Calculated properties

orthorhombic ScBa2TaO6 (Amm2, No. 38) was studied in r2SCAN, where its energy of formation equals -3.4 eV/atom.
monoclinic Ca2ZnAl6 (C2/m, No. 12) was studied in PBEsol, where its elastic Debye temperature equals 430.2 K.
rhombohedral Y2IrNi3 (R-3m, No. 166) (constrained to the Sc2IrNi3 lattice) was studied in PBEsol, where its resistivity from phonons at 300 K (in the basal plane) equals 29.02 μΩ cm, its resistivity from phonons at 300 K (along c) equals 29.93 μΩ cm, its electron-phonon coupling constant λ equals 0.411 and its electrons' mean free path at 300 K equals 3.859 nm.
triclinic KVOBr3Cl (P1, No. 1) ((001) plane strained biaxially by +1.5%) was studied in r2SCAN, where its strain normal to the (001) plane equals -0.734 %.